{"compound": "Hf8C4N", "space_group": "R-3m", "system": "Bi substituting for Hf (3-fold site), 1 in 16", "method": "AM05", "density of states within about 0.4 eV of the Fermi level [states/eV per atom]": 0.416}
{"compound": "Ga2InAs2Sb (100)", "space_group": "I-4m2, No. 119", "system": "8.4 Å thick film", "method": "HSE06", "calculated smallest direct gap [eV]": 1.247}
{"compound": "CuCo2Ru (100)", "space_group": "I-4m2, No. 119", "system": "7.0 Å thick film", "method": "HSE06", "net moment [μB per atom]": 1.52}
{"compound": "Mn5Si3-type Y5Si3", "method": "optB88-vdW", "density of states within about 0.4 eV of the Fermi level [states/eV per atom]": 0.644}
{"compound": "MnFe5Ni6", "space_group": "C2/m", "system": "(100) surface, 6.1 Å film", "method": "r2SCAN", "calculated band gap [eV]": 0.00}
{"compound": "Fe4PdPt4", "space_group": "I4/mmm", "method": "HISS", "remark": "doubtful: the cells may be in different spin or electronic states, so their differences needn't come from the stated change", "net moment [μB per atom]": 1.78}
{"compound": "In2ZnZr3", "space_group": "P4/mmm, No. 123", "method": "MACE-MPA-0 (machine-learned potential)", "elastic constant C44 [GPa]": 73.17, "Poisson's ratio (Hill average)": 0.298, "longitudinal speed of sound in a polycrystal [km/s]": 4.551, "transverse speed of sound in a polycrystal [km/s]": 2.441, "elastic Debye temperature [K]": 294.2}
{"compound": "NaKTeBr6", "space_group": "P312, No. 149", "system": "point defect Li_{i}×, 27-atom supercell, referenced to the pure elements", "method": "HSE06", "remark": "doubtful: it includes the strain energy of another functional's geometry", "defect formation energy [eV]": -1.14}
{"compound": "Zr2RuPd", "space_group": "P4/mmm", "system": "neutral Zr-on-Pd antisite, 32-atom cell", "method": "HSE06", "density of states within about 0.4 eV of the Fermi level [states/eV per atom]": 0.680}
{"compound": "2H-CuYO2 (11-20)", "space_group": "P6_3/mmc, No. 194", "system": "3.5 Å thick film", "method": "HSE06", "mean distance to the nearest neighbour [Å]": 1.876, "distance between the film's outermost nuclei [Å]": 2.007, "shortest distance between two atoms [Å]": 1.798}
{"compound": "Al3MnY3Si2", "space_group": "P-62m, No. 189", "system": "point defect Sc_{Y}, substitution level 1/9", "method": "HISS", "remark": "not the ground state", "density of states within about 0.4 eV of the Fermi level [states/eV per atom]": 0.319, "spin polarisation near the Fermi level [%]": 3.73, "net spin moment of the cell [μB]": 11.64, "largest spin moment on one atom [μB]": 4.152}
{"compound": "MoNbTaP3", "space_group": "Amm2, No. 38", "method": "PET-MAD-S 1.6 (machine-learned potential)", "bulk modulus [GPa]": 175}
{"compound": "Al6Ga2As5Sb3", "space_group": "Cm, No. 8", "method": "HSE06", "calculated widest gap near the Fermi level [eV]": 0.817, "calculated gap between filled and empty levels [eV]": 0.817}
{"compound": "wurtzite CdSe", "space_group": "P63mc", "system": "Pd substituting for Cd, 1 in 18", "method": "PET-OMat-S (machine-learned potential)", "substitution energy [eV]": 2.08}
{"compound": "SnPdNiHf", "space_group": "F-43m, No. 216", "method": "RPA@r2SCAN", "energy of mixing from HfPd2Sn and HfNi2Sn in the Fm-3m structure [meV/atom]": 32.57}
{"compound": "CoKCl3 (10-10)", "space_group": "P6_3/mmc, No. 194", "system": "17.7 Å thick film", "method": "HSE06", "calculated band gap [eV]": 4.04}
{"compound": "SnIr2U2 (100)", "space_group": "P4/mbm, No. 127", "system": "3.8 Å thick film", "method": "PBEsol", "density of states within about 0.2 eV of the Fermi level [states/eV per atom]": 2.081, "spin polarisation near the Fermi level [%]": 55.65, "largest spin moment on one atom [μB]": 1.501}
{"compound": "AgBiOSe", "space_group": "P4/nmm", "system": "(101) surface, 3.7 Å film", "method": "PBEsol", "surface energy [J/m²]": 0.50}
{"compound": "In3Zn8La3", "space_group": "C2/m, No. 12", "method": "r2SCAN", "lattice constant a [Å]": 14.35, "lattice constant b [Å]": 9.707, "lattice constant c [Å]": 4.506}
{"compound": "CuAg5 (010)", "space_group": "Cm, No. 8", "system": "7.1 Å thick film", "method": "PBEsol", "work function [eV]": 4.30}
{"compound": "Ba6Se3S2", "space_group": "C2, No. 5", "method": "PET-OMAD-S (machine-learned potential)", "bulk modulus [GPa]": 37}
{"compound": "PdBaSbO6 (11-20)", "space_group": "P312, No. 149", "system": "5.3 Å thick film", "method": "PBEsol", "density of states within about 0.2 eV of the Fermi level [states/eV per atom]": 0.624}
{"compound": "InAuSr (100)", "space_group": "Pnma, No. 62", "system": "15.3 Å thick film", "method": "HSE06", "remark": "doubtful: it includes the strain energy of another functional's geometry", "surface energy [J/m²]": 0.82}
{"compound": "Sn3TiS4Te4", "space_group": "Cm, No. 8", "system": "point defect Cl_{Te} (site 1 of 3), substitution level 1/8", "method": "HSE06", "calculated gap between filled and empty levels [eV]": 0.000}